DFT results

Within GGA-PBEsol, GaZn3La4 (R-3m) is found to have a bulk modulus of 54 GPa.
Within WC, Ni2MgTe3 (P6322) is found to have a bulk modulus of 83 GPa.